Simulation summary

When Co6GeSi5 (Pmm2, #25) is calculated with SevenNet-l3i5 (machine-learned potential), the bulk modulus is 173 GPa.